Simulation summary

interstitial oxygen near the interface of SiO2 with Si0.5Ge0.5(001) pseudomorphically strained to Si, 8.6 Å into the Si0.5Ge0.5 from interface 1, bonded to 2 Si at charge 0 / r2SCAN (remark: one site in one model; shallow levels aren't counted) / thermodynamically stable charge state for all Fermi levels in the Si0.5Ge0.5 gap: 0.00 e
α-Al2O3 (space group R-3c), interstitial Mn, charge +3, 2 unpaired electrons / PBEsol / Mn–O distance to the 6 nearest O neighbors: 1.91 Å / stretching force constant between manganese and each of its 6 nearest oxygen atoms: 10.4 eV/Å² / Mn–Al distance to the 2 nearest Al neighbors: 2.26 Å / stretching force constant between manganese and each of its 2 nearest aluminum atoms: 10.4 eV/Å²
the reaction AlH2(N(CH3)2)* → AlH(N(CH3)2)* + H* on Al-terminated NiAl(100) / rev-vdW-DF2 (remark: this method puts whole depositions too far uphill) / ΔE_rxn (species adsorbed separately): 0.07 eV
HfCp(NMe2)3 adsorbed on bare C54-TiSi2(001), coverage 0.64 × 10¹⁴ cm⁻², molecular state / r²SCAN+rVV10 (remark: partly dissociated, with a bond stretched by over 18%; the thin slab distorts; the surface is metastable, as it has a lower form; at best metastable, as a reacted form is lower in r2SCAN+rVV10) / adsorbate net charge from Bader analysis: -0.74 e / work function shift upon adsorption: -0.59 eV
GaAs (F-43m) with Sc on 6.25% of the Ga sites (1.4×10²¹ cm⁻³), periodic array of neutral dopants, at the undoped r2SCAN lattice, no spin-orbit coupling / LAK on r²SCAN geometries (remark: not checked against measurements) / no. of free carriers per dopant (host conduction or valence band): 0.00
Si(100)-(2×1)-H with singly H-terminated dimer atoms, reaction Si-H* + Ni(iPr-amd)2 → Si-Ni(iPr-amd)* + HiPr-amd (ligand exchange on a hydrogen-ended surface; iPr-amd = N,N'-diisopropylacetamidinato), 1.18 nm² supercell / HSE06-D3(BJ)//r²SCAN+rVV10 (remark: not checked against measurements; a lower path may exist; a spin crossing wasn't calculated) / ΔE‡_overall, largest rise from any state to a subsequent one, desorption step included: 1.26 eV
amorphous oxide of In and Zn in the atomic ratio 5:1, O atom (bonded to 3 In and 1 Zn at 2.11 to 2.20 Å), sample 4, generated by quenching, no defect introduced / r2SCAN (remark: such values missed their lab check; a learned potential made the glass) / C_Q (e²qQ/h) of ¹⁷O: 2.20 MHz / EFG asymmetry parameter η: 0.29
hexagonal Ti (space group P63/mmc), interstitial Cl atom (Cl(i)), in 1 bar HCl + 1 bar H2, provided no compound precipitates / r²SCAN+rVV10 on rescaled r²SCAN geometries (remark: not checked against measurements) / base-10 logarithm of the solid solubility of chlorine at 100 °C in atoms per matrix atom: -7.3 / base-10 logarithm of the solid solubility of chlorine at 400 °C in atoms per matrix atom: -6.4 / base-10 logarithm of the solid solubility of chlorine at 800 °C in atoms per matrix atom: -5.9
orthorhombic ordered Mg0.5Zn0.5O (space group Pmc21), Ca substitutional on Mg (Ca(Mg)), atomically ordered alloy / HSE06 / only thermodynamically stable charge state: 0.00 e
amorphous oxide of Ga and Zn in the atomic ratio 1:1, O atom (bonded to 3 Zn; 3.55 Å from the defect) at interstitial H (charge -1; as a hydroxyl; nearest metals Zn at 2.4 Å, Zn at 2.4 Å, Zn at 2.6 Å, Zn at 2.7 Å and Zn at 3.2 Å) / LAK on r²SCAN geometries (remark: such values missed their lab check; a learned potential made the glass; metals trap two of the electrons; includes a lasting rearrangement of the glass) / C_Q (e²qQ/h) of ¹⁷O: 4.45 MHz
an extra Be atom in amorphous Ti38B25N37, relaxed from the largest voids, mean over sites / PBEsol on r²SCAN geometries (remark: the same calculation in r2SCAN missed its lab check; a learned potential made the glass; some hops end in hardly any well; single hops understate the barrier to diffusion) / lowest barrier for a single hop: 1.11 eV / solution energy at the saddle point of the lowest-barrier hop, relative to bulk Be: 0.62 eV
bare monoclinic ZrO2(-111), S atom (in CH3S; bonded to C, and to 2 Zr of the surface; accepting an H bond from O) of reacted MeSH (split into CH3S (on Zr) and H (on O)), coverage 0.75 per nm² / r²SCAN ΔSCF on r²SCAN+rVV10 geometries (remark: its lab check passed, but had no case like this; other products may be lower) / BE(S 2p3/2) relative to E_vac of the surface prior to adsorption (single-line experimental calibration): 166.65 eV
oxygen migration along a Σ5 [001](310) symmetric tilt grain boundary of bcc-Ta / PBEsol (remark: the same calculation in r2SCAN missed its lab check) / Em(O_i) along [001]: 1.09 eV / Em(O_i) along [1-30]: 1.09 eV
P substituting for Ru at the RuAl(110)/N-terminated TiN(111) coincidence interface, interfacial solute density of one atom per 1.64 nm², 13:21 surface cells in coincidence at 11.3°, TiN side strained by 1.7% and -1.2% / PBEsol (remark: the same calculation in r2SCAN missed its lab check; an idealized interface, with no sites tried inside the TiN) / Δ(2γ_int) per solute atom in the Rice-Wang model, solute on the TiN fracture surface (negative = embrittling): -1.43 eV
β-ZrF4(100) with one added ZrF4 unit, reaction Zr(NMe2)4* → Zr(NMe2)4(g) at the added Zr atom (originally bonded to 6 F), 1.54 nm² cell / RPBE//r²SCAN+rVV10 (remark: not checked against measurements; a state may be metastable) / desorption energy of the etching product: -0.52 eV
β-Si3N4(0001) slab terminated by 6.0 NH2 and 6.0 NH per square nanometer of surface, C atom (in C4H13N2Si; bonded to 3 H and C; one of 3 alike) of the adsorbed product of the step N-SiH2(NHtBu)* + NH2 → N-SiH(NH2)(NHtBu)* + H (earlier: SiH2(NHtBu)2 binds at N-H and loses NHtBu as tBuNH2), adsorbate coverage of 0.67 per nm² / PBEsol ΔSCF on r²SCAN+rVV10 geometries (remark: not checked against measurements; the product may have lower forms) / core-level C 1s binding-energy shift (relative to C bonded to 3 H and C in gaseous SiH2(NHtBu)2): -1.08 eV
β-PbF2(111), ligand transfer F* + Si(CH3)4 → CH3* + SiF(CH3)3, which hands CH3 to a top Pb atom (originally bonded to 7 F), 1.35 nm² cell / r²SCAN+rVV10 / Bader charge of the reacting Pb at the TS: 1.53 e / Bader charge of the reacting F at the TS: -0.91 e / Bader charge of the reacting Si at the TS: 2.96 e / Bader charge of the reacting C at the TS: -0.52 e
isolated neutral Ta–Pb diatomic system, lowest-energy electronic solution found, interaction potential in units of the bare nucleus–nucleus Coulomb energy / scalar-relativistic r²SCAN (remark: not checked against measurements; lacks spin-orbit coupling, which matters here) / interatomic screening function at 2 Å separation: 7.35e-05 / interatomic screening function at 2.2 Å separation: -6.41e-06 / interatomic screening function at 2.4 Å separation: -4.73e-05
amorphous ZrO2 on amorphous Al2O3, O atom (bonded to 1 Al at 1.86 Å and 2 Zr at 2.09 to 2.14 Å; 2.3 Å from the defect's centre; 0.1 Å into the amorphous ZrO2 from the interface) at an O vacancy (charge +2; 1.8 Å into the amorphous ZrO2 from the interface) in a stack / HSE06 ΔSCF (remark: atoms' shifts narrowly missed their lab check; one small model of the interface; includes a wider rearrangement of the stack) / ΔBE (O 1s, same atom, with defect minus without): 0.84 eV
amorphous phase of Ta3N5, reaction Ta-N + CH3OH → Ta-OCH3 + H-N of one molecule with one Ta-N bond, lowest identified by screening such bonds / rev-vdW-DF2 on r²SCAN+rVV10 geometries (remark: the same calculation in r2SCAN+rVV10 missed its lab check on reaction energies; a learned potential made the glass; the search is unsure in glasses with a metal; the attacked bond doesn't fully break) / E(product) − E(empty glass) − E(free molecule): -0.10 eV
baddeleyite-type HfO2, H–vacancy defect pair (H(i)–V(O)), O sublattice position coordinated by 3 Hf atoms, mean separation 2.08 Å, total spin magnetization 0 μB (charge state +1), 1 μB (charge state 0) / r2SCAN (remark: one charge is never the lowest (negative U); from an extrapolated curve; such values missed their lab check) / reorganisation energy λ for q = 0, starting at the q = +1 equilibrium geometry: 0.66 eV / S (q = 0, from the q = +1 geometry): 17
oxidation of the Ge–H bond in the SiGe cluster model Ge(GeH3)(SiH3)2–H by H2O2 in aqueous solution, etchant conc. 1 M, single-step oxidation, 3 added explicit H₂O / r²SCAN-D4/SMD//B3LYP-D4 (remark: this method missed its lab check; the change with temperature is unreliable; B3LYP-D4 and ωB97M-V disagree, so the saddle may be misplaced; ωB97M-V's barriers for Ge and SiGe are far above those from measured etch rates) / log10 of the pseudo-first-order Eyring rate constant per bond in s⁻¹ at 80 °C and 1 mol/L etchant: -1.2
reaction Al(hfac)* → Al* + hfac* on Al/Cu-terminated θ-CuAl2(101), hfac: hexafluoroacetylacetonate / harmonic transition-state theory on RPBE//rev-vdW-DF2 (remark: the surface itself rearranges; a much lower path may exist) / log10(k_rev/s⁻¹) at 300 °C, per site at unit coverages: 13.1
clean palladium (111) surface, ordered monolayer of the thiol C6H6S (R-SH → RS* + ½ H2, R = phenyl), molecular coverage 4.36 nm⁻², 2 per periodic cell / optB88-vdW on rev-vdW-DF2 geometries (remark: this kind of calculation missed its lab check; r2SCAN+rVV10's magnetism here may be an artefact; such changes were mostly too negative; noisy by about 0.05 eV) / work function shift relative to the uncoated surface: -1.81 eV
sublimation In2(C5H10N)2(Me)4(s) → In2(C5H10N)2(Me)4(g) (C5H10N has SMILES [NH-]C1CCCC1), molecular crystal, space group P21, hypothetical packing copied from the Al analogue / r²SCAN+rVV10//rev-vdW-DF2 (remark: the same calculation in rev-vdW-DF2 missed its lab check on differences between like compounds; the real compound may be bridged, and far less volatile) / vibrationless sublimation energy Δ_subE at 0 K: 133.9 kJ/mol / Δ_subH at 298 K: 128.8 kJ/mol
cubic CdTe, Sn substitutional on Cd (Sn(Cd)), charge +2, atom: Te with 1 Sn at 2.81 Å and 3 Cd at 2.96 Å, 2.8 Å from the defect / PBEsol ΔSCF on r²SCAN geometries (remark: such values missed their lab check, which had only other elements; less sure, as charge may have moved towards the hole) / Te 3d BE shift vs. pristine crystal: 0.93 eV
amorphous oxide of In and Zn in the atomic ratio 1:5, Zn atom (bonded to 5 O; 2.72 Å from the defect) at interstitial H (charge -1; as H on metal; nearest metals Zn at 1.7 Å, In at 1.9 Å, Zn at 2.7 Å, Zn at 2.8 Å and Zn at 3.0 Å) / r2SCAN (remark: not checked against measurements; a learned potential made the glass; usually not the lowest form at this charge; includes a lasting rearrangement of the glass; without the cell's charged background, about 0.2 eV higher per unit of positive charge; with the core hole its sign may differ) / initial-state Zn 1s binding energy relative to the average for zinc in the defect-free film: -0.33 eV / Zn 1s binding energy shift without final-state effects, relative to the same atom in the absence of the defect: 0.10 eV
hexagonal Si2Ta (space group P6222), V in solid solution, Δμi ≤ 0 and vacancy E_f ≥ 0 as the only bounds on the rich limits, no limits from other compounds / optB86b-vdW on r²SCAN geometries (remark: the same calculation in r2SCAN missed its lab check; this route is in doubt) / equilibrium activation energy for diffusion by the Ta vacancy mechanism, relative to its most stable site (Ta-rich limit): 8.42 eV / Si-rich equilibrium activation enthalpy of diffusion via V_Ta, with its most stable site as the zero of energy: 7.06 eV
cubic Cu (space group Fm-3m), foreign Sb atom on the (111) crystal face, substitutional Sb in the topmost Cu layer midway between close-packed steps (type B, triangular microfacet), Sb–Sb spacing 7.6 Å in the step direction, unreconstructed vicinal (332) with 11.7 Å terraces / PBEsol (remark: converged only to about 0.04 eV) / work function minus that of the bare surface: -0.10 eV
a-InGaZnO (In:Ga:Zn = 1:1:2), O atom (bonded to 1 Ga and 3 Zn; 2.75 Å from the defect) at an O vacancy (charge 0; the missing O was bonded to 2 Ga and 1 Zn; nearest metals Zn at 1.5 Å, Ga at 1.8 Å, Ga at 2.1 Å, Zn at 3.1 Å and Zn at 3.3 Å) / r2SCAN (remark: such values missed their lab check; a learned potential made the glass; includes a lasting rearrangement of the glass; the sign means little, as η is near 1) / C_Q (e²qQ/h) of ¹⁷O: -2.93 MHz / EFG asymmetry parameter η: 0.92
rutile O2Sn (space group P42/mnm), N substitutional on O (N(O)), total magnetic moment 1 μB for q = +4 and 2 μB for q = +3, metastable configuration at q = +4 / r2SCAN (remark: it has rearranged away from the named sites; the same atoms are lower as another defect; one charge is never the lowest (negative U); one charge would lose its carrier to a band; from an extrapolated curve; such values missed their lab check) / reorganisation energy λ for q = +4, starting at the q = +3 equilibrium geometry: 2.82 eV / reorganisation energy λ for q = +3, starting at the q = +4 equilibrium geometry: 3.29 eV
ZnTe (F-43m) with I on 6.25% of the Te sites (1.1×10²¹ cm⁻³), periodic array of neutral dopants, at the undoped r2SCAN+rVV10 lattice, no spin-orbit coupling / HSE06 on r²SCAN geometries (remark: this method missed its lab check; the sampled k-points may miss some valleys) / increase in the optical gap ΔEg,opt (undoped host, equal electron density in jellium): 0.785 eV / electron effective mass from the plasma frequency (undoped host in jellium, same n): 0.275 m0 / unscreened plasma energy Ep of the undoped host with an equal conduction-electron density on a uniform positive background: 2.36 eV